(101) CoRh surface in No. 123, 10.5 Å thin film by hybrid DFT (HSE06) (remark: doubtful: the run may have ended in a false, metastable or unconverged electronic or spin state) -> DOS near E_F (about ±0.2 eV) 0.449 states/eV per atom, spin polarization near E_F -42.95 %, maximum local spin moment 2.447 μB
Al₃Hf₁₂Mg in No. 123, neutral vacancy on the Hf sublattice (VHf) (site 2 of 5), 32-site supercell, all Δμ = 0 relative to the elemental phases by r2SCAN+SOC (remark: doubtful: it includes the strain energy of another functional's geometry) -> formation energy 2.1 eV
SrGeF₆ in No. 148, neutral Cu interstitial (Cuᵢ), calculated in a cell of 32 atoms by TASK -> total magnetization of the cell 1 μB, maximum local spin moment 0.502 μB
NiRhLaSi₂ in No. 119, Cu substituting for Ni (CuNi), site fraction 1/5 by DFT (PBEsol) -> substitutional energy 0.6 eV
double perovskite TaAlSr₂O₆ in No. 225, Rb substituting for Sr (RbSr), site fraction 1/8 by DFT (LDA) (remark: doubtful: it includes the strain energy of another functional's geometry) -> substitutional energy 4.9 eV
CdBaOPo in No. 186 by r2SCAN+D4 -> conduction-band effective mass 0.13 m0
Zr₃Hf₃CN₅ in No. 25, As substituting for N (AsN) (site 3 of 5), site fraction 1/10 by DFT (r2SCAN) -> DOS near E_F (about ±0.4 eV) 0.283 states/eV per atom
ScRhCoSi2 in I-4m2, neutral Rh-on-Co antisite, 25-atom cell, from the pure elements by MS-B86bl (remark: doubtful: it includes the strain energy of another functional's geometry) -> formation energy -0.8 eV
HfGeO₄ in No. 125 by DFT (PBEsol) -> theoretical energy gap 4.0 eV
Pd4GeSe8 in R-3m by vdW-DF-C09 -> DOS near E_F (about ±0.4 eV) 0.458 states/eV per atom
Ni₂Co₂Ta₇Zr in No. 35 by SOGGA11 (remark: doubtful: it includes the strain energy of another functional's geometry) -> formation energy from the elements -0.2 eV atom⁻¹
(001) cubic ZrCaF₆ surface, 4.3 Å thin film by HISS -> theoretical lowest direct bandgap 9.181 eV